According to mBEEF, tetragonal Ta-Nb-Mo compound Ta<sub>3</sub>NbMo<sub>4</sub> (P4/mmm) has an energy of formation of -0.2 eV/atom.
At the SevenNet-0+D3(BJ) (machine-learned potential) level, orthorhombic Zn<sub>2</sub>AlNO<sub>2</sub> (Cmc2<sub>1</sub>) shows a shear modulus (Hill average) of 57.30 GPa, a Young's modulus (Hill average) of 152.6 GPa, a Poisson's ratio (Hill average) of 0.331, a longitudinal speed of sound in a polycrystal of 6.826 km/s, a transverse speed of sound in a polycrystal of 3.430 km/s and an elastic Debye temperature of 506.2 K.
According to MS0, cubic MgHf<sub>3</sub>N (magnesium hafnium nitride) (Pm-3m) has a density of states within about 0.2 eV of the Fermi level of 0.555 states/eV per atom.
At the SOGGA level, tetragonal V-W-Mo-Pd compound VWMoPd (P4mm) (43% unlike-species pairs, P4mm ordering) shows a density of states within about 0.4 eV of the Fermi level of 0.690 states/eV per atom.
According to rVV10, C7H3F2As (P21/m) has a bulk modulus of 10 GPa.
At the PBEsol+DMFT level, tetragonal Rh-Pd compound RhPd (I4<sub>1</sub>/amd) (uniaxially strained by +3% along [001], zero transverse strain) shows a largest lasting moment of a d shell in the paramagnet of 0.285 μB, a largest instantaneous moment of a d shell of 1.323 μB and a mass enhancement of the quasiparticles of 1.317.
At the MACE-MPA-0+D3(BJ) (machine-learned potential) level, In4P2BiSb (Pmm2) shows an energy of formation of 0.0 eV/atom.
According to DFT (PBEsol), ScTa3O9 (Pnma) (remark: without LO-TO splitting) has a top optical phonon of 903 cm-1.